According to RPBE on rescaled r²SCAN geometries, a freestanding 1.75-nm-thick (110)-oriented thin film of Rh in Fm-3m (13-layer slab) (remark: functionals differ widely on its moments) has a maximum magnetic moment per atomic site of 0.00 μB.
At the r²SCAN+SOC + Boltzmann transport with a constant mean free path level, Chevrel phase CdMo6S8 (cell and coordinates from the r²SCAN meta-GGA) (remark: the same calculation in r2SCAN missed its lab check) shows a Hall carrier concentration n_H at 295 K (from the magnitude of the mean R_H) of 6.56 ×10²² cm⁻³ and a μ_H(295 K) per nm of mean free path of 0.288 cm²/Vs.
According to r²SCAN on r²SCAN+rVV10 geometries, a free-standing (110) film of 3 cation layers cut from zinc blende (F-43m) ZnO (4.5 x 4.5 x 4.5 Å reference cell for hkl, uncovered surfaces) (remark: not checked against measurements) has a γ_surf (mean of both faces) of 1.20 J/m2, an energy difference ΔE relative to the bulk P63mc wurtzite polymorph of 745.3 meV per cation, an energy of the crystal that it was cut from relative to the bulk wurtzite (P63mc) phase of 17.6 meV per cation and an absolute vacuum-level difference between the two surfaces of 0.00 eV.
At the r²SCAN+rVV10//rev-vdW-DF2 level, the reaction cyclo[C(CCH)CHCHCHCHCH]* → cyclo[C(CCH)CCHCHCHCH]* + H* on Mo(110) precovered with 10.7 O per nm² (slab area 1.12 × 10⁻¹⁴ cm² per cell) (remark: the same calculation in rev-vdW-DF2 missed its lab check on clean surfaces' barriers; the layer rearranges into a higher form than its reference, and a lower one may exist; the layer has a lower arrangement that the search missed) shows an activation energy (E_a) relative to the adsorbed reactant state of 1.43 eV.
At the BEEF-vdW on rescaled rev-vdW-DF2 geometries level, Cu in place of one Sc atom 0.2 Å below the Al/Sc-terminated Al3Sc(111) surface (remark: the same calculation in rev-vdW-DF2 missed its lab check on pure metals) shows a ΔE_sub (Cu from Cu(s), Sc to Sc(s)) of 1.94 eV and an impurity segregation energy, E(this site) − E(same site type 4.9 Å deep) of -0.55 eV.
According to DFT-HSE06, Si on Zr's site in monoclinic ZrO2 in P21/c (charge +1, spin 1/2, about C1 symmetry, nucleus: O with 3 Zr at 2.08 to 2.17 Å, 2.71 Å from the atom with the most spin) has an atomic p spin population ρ_p (PAW sphere) of 0.023 electrons.
According to r²SCAN+rVV10, the reaction [C4H7O]* + Ru(PhEt)(Et-chd) → [C4H7O]Ru(PhEt)* + Et-chd (Ru(PhEt)(Et-chd) = (1-ethyl-1,4-cyclohexadiene)(ethylbenzene)ruthenium) at a full inhibitor layer of butanal (bound by butanal → C4H7O* + ½ H2; 5.6 per nm²) on pristine TiN(100) (1.78 nm² of surface per supercell) (remark: not checked against measurements; from a constrained structure, not a true saddle) has a TS energy relative to separated reactants of 4.48 eV.
At the transition-state theory on optB88-vdW//r²SCAN+rVV10 level, the reaction [C5H5N]H* + Ru(EtCp)2 → [C5H5N]Ru(EtCp)* + EtCpH (Ru(EtCp)2 = bis(ethylcyclopentadienyl)ruthenium) at a full inhibitor layer of pyridine (bound by pyridine + H* → C5H6N*; 1.4 per nm²), less one molecule per cell, on amorphous TiO2 with 4.1 OH/nm² (1.46 nm² supercell, gas pressure 10 Pa) (remark: not checked against measurements; one patch of a glass that a learned potential made; with estimated vibrations) shows a log10 of the net turnover frequency in s⁻¹ at 150 °C, neglecting competing reactions of -11.9, a log10 of the net turnover frequency in s⁻¹ at 250 °C, neglecting competing reactions of -9.9 and a log10 of the net turnover frequency in s⁻¹ at 350 °C, neglecting competing reactions of -8.5.
According to r²SCAN+rVV10, the Sb(B) defect in hexagonal BN has a d_min(Sb–N), q = -2 of 2.06 Å and a displacement of Sb from the lattice site in charge state -2 of 1.14 Å.
At the PBE0-D3(BJ)//ωB97X-D3(BJ) level, the gas-phase ion-pair formation e⁻ + AlF3(SMe2) → AlF2(SMe2)⁺ + F⁻ + e⁻ (remark: not checked against measurements) shows a 0 K thermochemical limit for the reaction of 9.72 eV.
According to DFT-r2SCAN, NbBe12 in I4/mmm (cell and coordinates from the r²SCAN meta-GGA) has a v_F (Fermi-surface average) of 7.24 ×10⁵ m/s.
According to optB88-vdW//r²SCAN+rVV10, the reaction O-H* + HfCp2Me2 → O-Hf(C5H5)2Me* + CH4 (HfCp2Me2 = bis(cyclopentadienyl)dimethylhafnium) at a full inhibitor layer of butanethiol (bound by BuSH + OH* → C4H9S* + H2O; 3.3 per nm²), less one molecule per cell, on amorphous HfO2 with 6.7 OH/nm² (1.19 nm² of surface per supercell) (remark: not checked against measurements; one patch of a glass that a learned potential made) has a ΔE_rxn (separated reactants → adsorbed products) of -2.86 eV and a reaction energy to the fully separated products, referenced to the separated reactants of -2.69 eV.
At the r²SCAN+rVV10 level, EtSH adsorbed on 4H-SiC(0001), with one H on each top Si atom (coverage 1.02 per nm², intact) shows a substrate deformation energy E_def,sub of 0.00 eV, a deformation energy of the adsorbate of 0.00 eV, an adsorbate-slab interaction energy, excluding deformation energies of -0.25 eV and an E_ads,nl (nonlocal dispersion part of the adsorption energy) of -0.19 eV.
At the DFT-PBEsol level, Ca-doped zincblende GaN (12.5% cation substitution) with charge-compensating vacancies on 4.17% of the N sites (fully relaxed, single Ga42Ca6N46 SQS) (remark: not checked against measurements) shows an energy difference from the wurtzite phase, E − E_wurtzite of 37.0 meV per formula unit.
According to ωB97M-V/C-PCM//B3LYP-D4, acidic Si–O hydrolysis (cluster: Si(OH)3-OSiH3, model for: SiO2, etchant: aq. H3O⁺) (1 further explicit water, etchant at 1 mol/L, associative path) (remark: this method missed its lab check; with so few waters the separated reactants lie too high, so the etchant seems too reactive) has a ΔG‡(25 °C, largest rise from reactants or any earlier minimum) of 66.6 kJ mol⁻¹ and a log10 of the per-bond transition state theory rate in s⁻¹ at 25 °C in 1 M etchant of 1.1.
At the a collision-limit estimate on r²SCAN-D4//PBE0-D3(BJ) level, the gas-phase reaction Sn(MeCp)2 → Sn(MeCp) + MeCp (remark: not checked against measurements) shows a log10(k∞,max/s⁻¹) at 200 °C of -6.1, a log10(k∞,max/s⁻¹) at 300 °C of -1.4 and a log10(k∞,max/s⁻¹) at 400 °C of 1.8.
According to harmonic transition-state theory on RPBE//rev-vdW-DF2, loss of one F atom from adsorbed SiF2I to the surface, forming SiFI* and F*, on Si-terminated TiSi2 (C54) (111) has a log10 of the rate constant of the forward reaction in s⁻¹ at 200 °C of 7.3, a log10 of the rate constant of the forward reaction in s⁻¹ at 300 °C of 8.2, a log10 of the rate constant of the forward reaction in s⁻¹ at 400 °C of 8.9 and a log10 of the reverse reaction rate per site in s⁻¹ at unit coverages and 300 °C of 10.7.
According to ωB97M-V//ωB97X-D3(BJ), the gas-phase dissociation ZnCl(Me-amd) → Zn(Me-amd) + Cl (Me-amd: N,N'-dimethylacetamidinato) (remark: not checked against measurements) has a 0 K bond dissociation energy of 4.70 eV.
At the DFT-PBEsol level, the surface step with line direction [3-31] on the (110) plane of MoSi2 (C11b structure, unreconstructed, one layer high, from the vicinal (4 3 -3) surface with terraces 7.9 Å wide, mean over the Si atoms with 6 neighbours within 3.13 Å) shows an outward displacement from the bulk position normal to the vicinal surface of -0.10 Å and an average bond length change relative to bulk of -1.2 %.
At the ωB97X-D3(BJ) level, gaseous GaHEt2⁻ (doublet, anion of: diethylhydridogallium) (remark: the ion is at best metastable) shows a charge on the Ga atom from Hirshfeld population analysis (HPA) of -0.03 e, a net Hirshfeld charge on the single-atom hydrogen ligand of the central gallium of -0.22 e, a Hirshfeld partial charge of each Et group of -0.37 e, a Hirshfeld N_α − N_β for the Ga atom of 0.73, a Hirshfeld spin population ρ_spin of the single-atom H substituent on the central Ga of 0.05 and a Hirshfeld spin population on each ethyl ligand of 0.11.
At the r²SCAN+rVV10 level, the SrNbO3(001)/wz-AlN(0001)/SrNbO3(001) heterostructure in short circuit with NbO2 electrode termination at both interfaces (8 cation planes thick, cubic perovskite SrNbO3 strained to fit the film, abrupt single-domain model, planes counted from the interface that the polarization points away from) (remark: not checked against measurements; the electrode is strained by up to 5.7%; an electrode reconstructed) shows a PDOS of cation plane 1 at the Fermi level of 0.0038 per eV per cation, a PDOS of cation plane 2 at the Fermi level of 0.00018 per eV per cation, a PDOS of cation plane 3 at the Fermi level of 1.6e-05 per eV per cation, a PDOS of cation plane 4 at the Fermi level of 3.5e-06 per eV per cation, a PDOS of cation plane 5 at the Fermi level of 2.1e-05 per eV per cation and a PDOS of cation plane 6 at the Fermi level of 0.00017 per eV per cation.
At the PBEsol on rescaled r²SCAN geometries level, a free-standing 0.31 nm thick (010) film of RhSi in Pnma (2 atomic layers) (remark: not checked against measurements) shows a per-atom excess energy E_exc vs. bulk (0 K) of 0.972 eV/atom and an excess energy normalized by the nominal surface area at 0 K of 1.78 J/m2.
At the scalar-relativistic r²SCAN level, a two-atom system of uncharged Cl and Sc in free space (lowest electronic state found, positive when Sc carries the partial positive charge) shows a dipole moment function μ(R) at R = 1.6 Å of 0.86 D, a dipole moment function μ(R) at R = 1.8 Å of 0.96 D and a dipole moment function μ(R) at R = 2 Å of 2.60 D.
According to r²SCAN+rVV10, Mo(CO)6 on α-cristobalite SiO2 (101) with 4.9 CH3 groups bonded to Si per square nanometre (0.61 intact molecules per nm²) (remark: not checked against measurements) has an energy of adsorption, negative when adsorption is favorable of -0.38 eV.